Calculated properties

r2SCAN ΔSCF on r2SCAN+rVV10 geometries gives a surface Mo atom (bonded to 10 Mo, and to F of the adsorbate; 0.1 Å above the adsorbate-free surface's top heavy atom; one of 5 alike) beside reacted SiF4 (split into F3Si (on Mo) and F (on Mo)) on adsorbate-free Mo (110) facet (adsorption density 0.89 nm⁻²) (remark: its lab check passed, but had no case like this; other products may be lower) a Mo 3d5/2 core-level binding energy relative to E_F (calibrated against one experimental peak) of 227.85 eV, a Mo 3d5/2 chemical shift referenced to the substrate's own Mo 3d5/2 line of -0.05 eV, a Mo 3d5/2 initial-state shift vs. the substrate line of 0.09 eV and a screening component of the substrate-referenced molybdenum 3d5/2 binding-energy shift of -0.14 eV.